First-principles data

a-InGaZnO4 (cooling rate 270 K/ps), In atom (bonded to 5 O; to 6 O without the defect; 3.68 Å from the defect) at interstitial H (charge +1; as a hydroxyl; nearest metals Ga at 2.5 Å, In at 2.7 Å, Zn at 3.0 Å, In at 3.2 Å and Ga at 3.6 Å) by HSE06 on r²SCAN geometries (remark: such values missed their lab check, which had only other elements; a learned potential made the glass; the sign means little, as η is near 1) => ¹¹⁵In NMR quadrupolar coupling parameter C_Q 200 MHz